Computed values

Calculations on the Si_{N}–H_{i} center in β-trisilicon tetranitride (charge -1, spin 1/2, on the N site with 3 Si at a mean 1.74 Å, about C1 symmetry, nucleus: Si with 3 N at 1.71 to 1.79 Å and 1 Si at 2.14 Å, 2.14 Å from the atom with the most spin) with PBEsol on HSE06 geometries (remark: this charge is never the stable one; the isotropic part lacks core polarization) yield an isotropic hyperfine interaction with the ²⁹Si nucleus of 13.2 MHz and an anisotropic ²⁹Si hyperfine constant b (A∥ = a + 2b) of -2.38 MHz. With DD-PBE0 on HSE06 geometries, we obtain for Zn on Si's site next to a vacancy of Si in diamond cubic Si (Fd-3m) (charge -1, spin 1/2, about Cs symmetry, nucleus: Si with 4 Si at 2.35 to 2.36 Å, 8.74 Å from the atom with the most spin, mean of 2 alike) (remark: the isotropic part lacks core polarization) an isotropic hyperfine interaction with the ²⁹Si nucleus of -10.3 MHz and an anisotropic ²⁹Si hyperfine constant b (A∥ = a + 2b) of -2.67 MHz. Calculations on the point defect Si_{i} in alpha-quartz silicon(IV) oxide (charge +3, spin 1/2, about C1 symmetry, nucleus: Si with 4 O at 1.58 to 1.79 Å, part of the defect, 3.64 Å from the atom with the most spin) with PBEsol on HSE06 geometries (remark: this charge is never the stable one; the isotropic part lacks core polarization) yield an isotropic hyperfine interaction with the ²⁹Si nucleus of -11.0 MHz and an anisotropic ²⁹Si hyperfine constant b (A∥ = a + 2b) of -1.27 MHz. With PBEsol on HSE06 geometries, we obtain for F on C's site next to interstitial F in 4H-SiC (P63mc) (4H polytype, charge +1, spin 1/2, on the quasi-cubic site of C, about C1 symmetry, nucleus: Si with 1 F at 1.76 Å and 3 C at 1.83 to 1.85 Å, 3.51 Å from the atom with the most spin) (remark: probably depends on the cell's size; the isotropic part lacks core polarization) an isotropic hyperfine interaction with the ²⁹Si nucleus of -12.2 MHz and an anisotropic ²⁹Si hyperfine constant b (A∥ = a + 2b) of -7.86 MHz.